1. Ca2Au12Zn5 (space group R-3m): r2SCAN mean Bader basin volume (Ca) 14.5 Å³, mean Bader basin volume (Au) 21.5 Å³, mean Bader basin volume (Zn) 12.7 Å³